{"formula": "EI fragmentation SnF4(PH3) + e⁻ → [PH3]⁺ + SnF4 + 2e⁻ (gas phase)", "xc": "CCSD(T)//ωB97X-D3(BJ)", "remark": "not checked against measurements", "Eth (thermochemical, 0 K) [eV]": 10.32}
{"formula": "gas-phase ion-pair formation e⁻ + GaCl2(SMe) → GaCl2⁻ + SMe⁺ (rearranged) + e⁻", "xc": "CCSD(T)//ωB97X-D3(BJ)", "remark": "not checked against measurements", "Eth (thermochemical, 0 K) [eV]": 8.12}
{"formula": "the gas-phase dissociative ionization e⁻ + LaCl3(CO) → LaCl3 + CO⁺ + 2 e⁻", "xc": "B2GP-PLYP-D3(BJ)//ωB97X-D3(BJ)", "remark": "not checked against measurements", "Eth (thermochemical, 0 K) [eV]": 14.57}
{"formula": "gas-phase dissociative ionization e⁻ + SePhCl → SeCl + Ph⁺ + 2 e⁻", "xc": "CCSD(T)//ωB97X-D3(BJ)", "remark": "not checked against measurements", "Eth (thermochemical, 0 K) [eV]": 11.38}